DFT (r2SCAN) gives Y2CTe in R-3m an electron occupation of the 4d subshell per yttrium atom of 1.9, an electron occupation of the 2p subshell per carbon atom of 3.4, a centroid of the occupied C 2p PDOS (E_F = 0) of -1.54 eV, an electron occupation of the 5s subshell per tellurium atom of 1.6, a centroid of the occupied Te 5s PDOS (E_F = 0) of -11.49 eV and an electron occupation of the 5p subshell per tellurium atom of 4.6. r2SCAN+rVV10 gives ZnInF₅·7H₂O in P1̄, triclinic an electron occupation of the 3d subshell per zinc atom of 10, a normalized first moment of the occupied Zn 3d projected density of states about the VBM of -2.87 eV, an electron occupation of the 5s subshell per indium atom of 0.4, a normalized first moment of the occupied In 5s projected density of states about the VBM of -5.29 eV, an electron occupation of the 5p subshell per indium atom of 0.6 and a normalized first moment of the occupied In 5p projected density of states about the VBM of -3.58 eV. r2SCAN+U+rVV10 gives TlAgMn2Br8 in P-3 an electron occupation of the 6s subshell per thallium atom of 2.0, a centroid of the occupied Tl 6s PDOS (E_F = 0) of -3.80 eV, an electron occupation of the 6p subshell per thallium atom of 0.7, an electron occupation of the 4d subshell per silver atom of 9.6, a centroid of the occupied Ag 4d PDOS (E_F = 0) of -3.90 eV and an electron occupation of the 3d subshell per manganese atom of 5.2. DFT (r2SCAN) predicts that SrPd₃P in P4mm, tetragonal has an electron occupation of the 4d subshell per palladium atom of 9.4, a centroid of the occupied Pd 4d PDOS (E_F = 0) of -3.05 eV, an electron occupation of the 3p subshell per phosphorus atom of 3.8 and a centroid of the occupied P 3p PDOS (E_F = 0) of -4.43 eV. DFT (r2SCAN) predicts that ScNiZn2 in Cmcm has an electron occupation of the 3d subshell per scandium atom of 2.1, a centroid of the occupied Sc 3d PDOS (E_F = 0) of -2.07 eV, an electron occupation of the 3d subshell per nickel atom of 9.0, a centroid of the occupied Ni 3d PDOS (E_F = 0) of -1.95 eV, an electron occupation of the 3d subshell per zinc atom of 10 and a centroid of the occupied Zn 3d PDOS (E_F = 0) of -7.36 eV. DFT (r2SCAN) predicts that Li₃Pd₄Ga₂ in P3̄m1, trigonal has an electron occupation of the 4d subshell per palladium atom of 9.4, a centroid of the occupied Pd 4d PDOS (E_F = 0) of -3.17 eV, an electron occupation of the 4s subshell per gallium atom of 1.2, a centroid of the occupied Ga 4s PDOS (E_F = 0) of -6.87 eV, an electron occupation of the 4p subshell per gallium atom of 2.3 and a centroid of the occupied Ga 4p PDOS (E_F = 0) of -3.26 eV. r2SCAN+rVV10 predicts that NbW₂Se₂S₄ in R3m, rhombohedral has an electron occupation of the 3p subshell per sulfur atom of 4.3 and a centroid of the occupied S 3p PDOS (E_F = 0) of -4.23 eV. r2SCAN+rVV10 gives beta-zirconium nitride bromide an electron occupation of the 4d subshell per zirconium atom of 2.1, a normalized first moment of the occupied Zr 4d projected density of states about the VBM of -3.29 eV, an electron occupation of the 2p subshell per nitrogen atom of 4.1, a normalized first moment of the occupied N 2p projected density of states about the VBM of -2.75 eV, an electron occupation of the 4p subshell per bromine atom of 5.3 and a normalized first moment of the occupied Br 4p projected density of states about the VBM of -2.61 eV. DFT (r2SCAN) gives V₄Mo₃Sn in P4/mmm, tetragonal an electron occupation of the 3d subshell per vanadium atom of 3.9, a centroid of the occupied V 3d PDOS (E_F = 0) of -1.80 eV, an electron occupation of the 4d subshell per molybdenum atom of 5.4, a centroid of the occupied Mo 4d PDOS (E_F = 0) of -2.32 eV, an electron occupation of the 5s subshell per tin atom of 1.3 and a centroid of the occupied Sn 5s PDOS (E_F = 0) of -8.84 eV. DFT (r2SCAN) gives K₂Au(HF₂)F₄ in P1̄, triclinic an electron occupation of the 2p subshell per fluorine atom of 5.6 and a normalized first moment of the occupied F 2p projected density of states about the VBM of -2.07 eV. DFT (r2SCAN) predicts that alpha-tungsten monoboride in I4₁/amd, tetragonal has an electron occupation of the 5d subshell per tungsten atom of 4.9, a centroid of the occupied W 5d PDOS (E_F = 0) of -4.41 eV, an electron occupation of the 2p subshell per boron atom of 2.5 and a centroid of the occupied B 2p PDOS (E_F = 0) of -6.23 eV. r2SCAN+rVV10 predicts that C₆H₁₀Cl₂N₂ in C2/c, monoclinic has an electron occupation of the 2p subshell per carbon atom of 2.8, a normalized first moment of the occupied C 2p projected density of states about the VBM of -4.36 eV, an electron occupation of the 1s subshell per hydrogen atom of 0.6, a normalized first moment of the occupied H 1s projected density of states about the VBM of -6.23 eV, an electron occupation of the 2p subshell per nitrogen atom of 3.9 and a normalized first moment of the occupied N 2p projected density of states about the VBM of -7.54 eV. DFT (r2SCAN) gives BaPdO(AsO4) in C2/c an electron occupation of the 5p subshell per barium atom of 5.9, a normalized first moment of the occupied Ba 5p projected density of states about the VBM of -10.55 eV, an electron occupation of the 4d subshell per palladium atom of 8.2, a normalized first moment of the occupied Pd 4d projected density of states about the VBM of -2.50 eV, an electron occupation of the 4s subshell per arsenic atom of 0.5 and a normalized first moment of the occupied As 4s projected density of states about the VBM of -8.46 eV. r2SCAN+U gives Ba₂MgPuO₆ in Fm3̄m, cubic an electron occupation of the 2p subshell per oxygen atom of 4.9 and a normalized first moment of the occupied O 2p projected density of states about the VBM of -2.48 eV. r2SCAN+rVV10 predicts that La₆SiBi₂Te₃ in C2/m, monoclinic has an electron occupation of the 5d subshell per lanthanum atom of 2.0, an electron occupation of the 4f subshell per lanthanum atom of 0.2, a centroid of the occupied La 4f PDOS (E_F = 0) of -1.93 eV, an electron occupation of the 3p subshell per silicon atom of 3.1, a centroid of the occupied Si 3p PDOS (E_F = 0) of -1.39 eV and an electron occupation of the 6s subshell per bismuth atom of 1.5. DFT (r2SCAN) predicts that SrSc(PO₄)₂ in C2/m, monoclinic has an electron occupation of the 3d subshell per scandium atom of 1.1, a centroid of the occupied Sc 3d PDOS (E_F = 0) of -3.33 eV, an electron occupation of the 3p subshell per phosphorus atom of 1.0, a centroid of the occupied P 3p PDOS (E_F = 0) of -4.71 eV, an electron occupation of the 2p subshell per oxygen atom of 5.0 and a centroid of the occupied O 2p PDOS (E_F = 0) of -2.51 eV. r2SCAN+rVV10 predicts that LiSnSbCl6 in P312 has an electron occupation of the 3p subshell per chlorine atom of 5.5 and a normalized first moment of the occupied Cl 3p projected density of states about the VBM of -3.07 eV. DFT (r2SCAN) predicts that CrAu5 in C2/m has an electron occupation of the 3d subshell per chromium atom of 5.0, a centroid of the occupied Cr 3d PDOS (E_F = 0) of -1.58 eV, an electron occupation of the 5d subshell per gold atom of 9.7 and a centroid of the occupied Au 5d PDOS (E_F = 0) of -4.52 eV. DFT (r2SCAN) predicts that Sc₄GeC₂ in Cmcm, orthorhombic has an electron occupation of the 3d subshell per scandium atom of 1.7, an electron occupation of the 4s subshell per germanium atom of 1.5, a centroid of the occupied Ge 4s PDOS (E_F = 0) of -8.17 eV, an electron occupation of the 4p subshell per germanium atom of 3.3, a centroid of the occupied Ge 4p PDOS (E_F = 0) of -1.90 eV and an electron occupation of the 2p subshell per carbon atom of 3.5. r2SCAN+U predicts that NaMnMoF₆ in P3̄1c, trigonal has an electron occupation of the 3d subshell per manganese atom of 5.1, a normalized first moment of the occupied Mn 3d projected density of states about the VBM of -1.95 eV, an electron occupation of the 4d subshell per molybdenum atom of 3.8, a normalized first moment of the occupied Mo 4d projected density of states about the VBM of -2.51 eV, an electron occupation of the 2p subshell per fluorine atom of 5.7 and a normalized first moment of the occupied F 2p projected density of states about the VBM of -4.43 eV. DFT (r2SCAN) gives Dy3Ni6Si2 in Im-3m an electron occupation of the 5d subshell per dysprosium atom of 2.3, a centroid of the occupied Dy 5d PDOS (E_F = 0) of -2.62 eV, an electron occupation of the 3d subshell per nickel atom of 8.9, a centroid of the occupied Ni 3d PDOS (E_F = 0) of -2.18 eV, an electron occupation of the 3p subshell per silicon atom of 3.1 and a centroid of the occupied Si 3p PDOS (E_F = 0) of -3.81 eV. r2SCAN+U predicts that MgMn₅Ti(PO₄)₆ in P1, triclinic has an electron occupation of the 3d subshell per manganese atom of 5.1, a normalized first moment of the occupied Mn 3d projected density of states about the VBM of -3.06 eV, an electron occupation of the 3d subshell per titanium atom of 1.9, a normalized first moment of the occupied Ti 3d projected density of states about the VBM of -4.98 eV, an electron occupation of the 3p subshell per phosphorus atom of 1.0 and a normalized first moment of the occupied P 3p projected density of states about the VBM of -6.18 eV. r2SCAN+U predicts that Cr₃TeO₈ in P6₃mc, hexagonal has an electron occupation of the 2p subshell per oxygen atom of 4.9 and a normalized first moment of the occupied O 2p projected density of states about the VBM of -3.64 eV. DFT (r2SCAN) predicts that W₂MnFe₅B₂ in P4/mbm, tetragonal has an electron occupation of the 2p subshell per boron atom of 2.8 and a centroid of the occupied B 2p PDOS (E_F = 0) of -4.69 eV. r2SCAN+rVV10 gives BaSn₃Sb₂ in C2/m, monoclinic an electron occupation of the 5s subshell per antimony atom of 1.7, a centroid of the occupied Sb 5s PDOS (E_F = 0) of -9.22 eV, an electron occupation of the 5p subshell per antimony atom of 3.8 and a centroid of the occupied Sb 5p PDOS (E_F = 0) of -2.58 eV. DFT (r2SCAN) predicts that Hf₃ZrO₈ in I4̄2m, tetragonal has an electron occupation of the 5d subshell per hafnium atom of 1.6, a normalized first moment of the occupied Hf 5d projected density of states about the VBM of -3.20 eV, an electron occupation of the 4d subshell per zirconium atom of 1.7, a normalized first moment of the occupied Zr 4d projected density of states about the VBM of -3.14 eV, an electron occupation of the 2p subshell per oxygen atom of 4.9 and a normalized first moment of the occupied O 2p projected density of states about the VBM of -2.18 eV. DFT (r2SCAN) predicts that U₂Cu₂As₃O in P4/nmm, tetragonal has an electron occupation of the 4s subshell per arsenic atom of 1.5, a centroid of the occupied As 4s PDOS (E_F = 0) of -11.23 eV, an electron occupation of the 4p subshell per arsenic atom of 3.6, a centroid of the occupied As 4p PDOS (E_F = 0) of -3.35 eV, an electron occupation of the 2p subshell per oxygen atom of 4.6 and a centroid of the occupied O 2p PDOS (E_F = 0) of -5.72 eV. DFT (r2SCAN) gives YAgAl₄Ge₂ in R3̄m, rhombohedral an electron occupation of the 4d subshell per yttrium atom of 2.0, a centroid of the occupied Y 4d PDOS (E_F = 0) of -3.08 eV, an electron occupation of the 4d subshell per silver atom of 9.6, a centroid of the occupied Ag 4d PDOS (E_F = 0) of -7.06 eV, an electron occupation of the 3p subshell per aluminum atom of 2.1 and a centroid of the occupied Al 3p PDOS (E_F = 0) of -4.35 eV. r2SCAN+U gives Li₂AgCrCl₆ in R3, rhombohedral an electron occupation of the 4d subshell per silver atom of 9.9, a normalized first moment of the occupied Ag 4d projected density of states about the VBM of -1.56 eV, an electron occupation of the 3d subshell per chromium atom of 4.4, a normalized first moment of the occupied Cr 3d projected density of states about the VBM of -2.58 eV, an electron occupation of the 3p subshell per chlorine atom of 5.6 and a normalized first moment of the occupied Cl 3p projected density of states about the VBM of -2.50 eV. DFT (r2SCAN) gives Ni₃Pt in C2/m, monoclinic an electron occupation of the 3d subshell per nickel atom of 8.8, a centroid of the occupied Ni 3d PDOS (E_F = 0) of -2.19 eV, an electron occupation of the 5d subshell per platinum atom of 9.0 and a centroid of the occupied Pt 5d PDOS (E_F = 0) of -4.03 eV. DFT (r2SCAN) predicts that TiMnCoSi in F-43m has an electron occupation of the 3d subshell per titanium atom of 3.0, a normalized first moment of the occupied Ti 3d projected density of states about the VBM of -2.49 eV, an electron occupation of the 3d subshell per manganese atom of 6.2, a normalized first moment of the occupied Mn 3d projected density of states about the VBM of -1.35 eV, an electron occupation of the 3d subshell per cobalt atom of 8.0 and a normalized first moment of the occupied Co 3d projected density of states about the VBM of -2.30 eV. DFT (r2SCAN) gives half-Heusler MnNiAs an electron occupation of the 3d subshell per manganese atom of 5.6, a centroid of the occupied Mn 3d PDOS (E_F = 0) of -2.89 eV, an electron occupation of the 3d subshell per nickel atom of 8.9, a centroid of the occupied Ni 3d PDOS (E_F = 0) of -2.34 eV, an electron occupation of the 4s subshell per arsenic atom of 1.7 and a centroid of the occupied As 4s PDOS (E_F = 0) of -11.90 eV.